DFT results

formula, space group, case, method, remark, result, experiment
LiTi2Ir3(0001) surface, "P-3m1, #164", -, r2SCAN, -, E_vac − EF 3.65 eV, -
TiNi6Ge, Fm-3m, -, r2SCAN, -, net magnetic moment μ 0.00 μB per atom, -
Ge3TeSe2, P-3m1, -, PBEsol, -, elastic shear modulus 17 GPa; Young's modulus of elasticity 43 GPa, -
HfMoO4, "C2/m, #12", -, r2SCAN+U, -, theoretical E_gap 1.55 eV, -
rhombohedral Bi2Te3, R-3m, "scheme: MBD-FI, parts: layers", the tool for HSE06 with many-body dispersion, -, exfoliation energy per unit area from dispersion-uncorrected HSE06 -0.2 meV/Å², -
GaGe6Te8(0001) surface, "R-3, #148", -, r2SCAN+rVV10, -, E_surf 0.19 J/m², -
MgO, "F-43m, #216", -, r2SCAN, -, density 2.83 g/cm^3; energy above the convex hull of competing phases 153 meV/atom; E_coh per atom 5.11 eV per atom, "MgO (Fm-3m): cohesive energy = 1000 kJ/mol (not a direct heat of vaporisation); MgO (rock salt, Fm-3m): density = 3.579 g/cm³ (293 K, bulk density)"
Ho2Pd3Al9, "Cmcm, #63", H interstitial (H_i), r2SCAN, 4f moments left out, E_bind (single H interstitial) -0.42 eV; ΔV_rel(H_i) 2.3 Å³; change in the cell's net magnetic moment due to a single hydrogen interstitial 0.00 μB, -
Mg2HfTa3N6, "P63/mcm, #193", -, r2SCAN, -, net magnetic moment μ 0.00 μB per atom, -
KSmS2, R-3m, (10-14) surface, r2SCAN+rVV10, 4f levels left out, electron affinity (semilocal DFT) 2.58 eV; ionisation potential from a semi-local functional 5.13 eV, -
Hf3GeO8, "I-42m, #121", neutral missing O atom (VO), r2SCAN with the RPA's correction, -, RPA-corrected oxygen vacancy formation energy 4.54 eV, -
ordered Mg0.125Zn0.875O(21-30) surface, "P3m1, #156", -, r2SCAN, -, E_surf 1.22 J/m², -
HfAu2(001) surface, "I4/mmm, #139", -, r2SCAN, -, E_surf 1.68 J/m², -
CuIn3Sb2Te2, P-4m2, -, r2SCAN+rVV10, -, net magnetic moment μ 0.00 μB per atom, -
Ba2SiSe2S2(10-1) surface, "P21/m, #11", -, r2SCAN, -, E_surf 0.26 J/m², -
BaV2O6, C222, "element: O, face: (0 0 1)", r2SCAN+U, -, surface oxygen vacancy formation energy 2.76 eV, -
Zr5CN4, "R-3m, #166", -, PBEsol, -, net magnetic moment μ 0.00 μB per atom, -
Hf3SnO8, "P-1, #2", -, "r2SCAN, of the electrons alone, at long wavelengths", -, optical birefringence 0.086; refractive index n 2.120, -
Ba3Ca2Si2N6(11-2) surface, "C2/c, #15", -, r2SCAN, -, E_surf 0.88 J/m², -
Y4C7, P21/c, interstitial O, "r2SCAN, against HSE06's band edges", -, donor level below the CBM 0.17 eV, -
CdZnS2, P-4m2, Li on Zn's site, "the study of a defect (r2SCAN, against HSE06's band edges)", -, ΔEf of the defect at midgap under optimal growth conditions for its formation 0.13 eV, -
Ba4FePaO8, "Cmmm, #65", -, HSE06, -, theoretical E_gap 3.44 eV, -
Ga-jadeite (NaGaSi2O6), -, -, r2SCAN+rVV10, -, density 3.93 g/cm^3; energy above the convex hull of competing phases -43 meV/atom; E_coh per atom 5.81 eV per atom, -
Pb27CoSn8Te36, "Pm, #6", -, r2SCAN+rVV10, -, maximum local magnetic moment 2.37 μB; saturation magnetization 0.00 T; ferromagnetic stabilization energy relative to the lowest competing magnetic order -3 meV per magnetic atom, -